Calculated properties

Calculations on the CH2CCC + O → CHCCC + OH reaction with all species adsorbed on Ru(0001) with RPBE//rev-vdW-DF2 yield a transition-state energy relative to the separately adsorbed reactants of 1.83 eV.